[DFT-HSE06] SrNiSi in C2/m: theoretical electronic band gap = 0.0 eV
[r2SCAN+rVV10] C11H16BrN in P21: theoretical electronic band gap = 4.1 eV
[DFT-HSE06] LiCuBr2 in I-42d: theoretical electronic band gap = 3.5 eV
[DFT-HSE06] InAl11O17 in P63/mmc: theoretical electronic band gap = 4.7 eV
[DFT-HSE06] TlV3O6(SeO3)2 in P63: theoretical electronic band gap = 4.0 eV
[DFT-HSE06] TiTaCrIr in F-43m: theoretical electronic band gap = 0.0 eV
[DFT-r2SCAN] SrGaSi in P-6m2: theoretical electronic band gap = 0.0 eV
[DFT-HSE06] TlAlSiO4 in Pnma: theoretical electronic band gap = 4.8 eV
[DFT-HSE06] K3La2CeS6 in C2/m: theoretical electronic band gap = 3.0 eV
[DFT-HSE06] NiGaTe2 in I-42d: theoretical electronic band gap = 0.1 eV
[DFT-HSE06] Cs2LiNbSe4 in Fddd: theoretical electronic band gap = 2.7 eV
[DFT-HSE06] Ba3Al2N4 in C2/c: theoretical electronic band gap = 2.3 eV
[DFT-r2SCAN] Pb2ZnNpS5 in Cmc21: theoretical electronic band gap = 1.0 eV
[DFT-HSE06] TlCrP2Se7 in C2: theoretical electronic band gap = 2.2 eV
[DFT-HSE06] C10H11Cl4CuN3 in P-1: theoretical electronic band gap = 2.7 eV
[r2SCAN+rVV10] C17H17N3O2 in P-1: theoretical electronic band gap = 1.2 eV
[DFT-r2SCAN] BaMn3As3 in P63/m: theoretical electronic band gap = 0.0 eV
[DFT-HSE06] CaIr4In2Ge4 in I-42m: theoretical electronic band gap = 0.3 eV
[DFT-HSE06] LiZnPdF6 in P42nm: theoretical electronic band gap = 2.3 eV
[DFT-HSE06] Li2CeAmMo4O16 in P-4: theoretical electronic band gap = 1.9 eV
[DFT-HSE06] MgGaMoO4 in Imma: theoretical electronic band gap = 2.9 eV
[r2SCAN+rVV10] Sr2CePaAs4 in P2/m: theoretical electronic band gap = 0.0 eV
[DFT-r2SCAN] Co4Ni5 in I4/mmm: theoretical electronic band gap = 0.0 eV
[DFT-r2SCAN] Sc6RuBi2 in P-62m: theoretical electronic band gap = 0.0 eV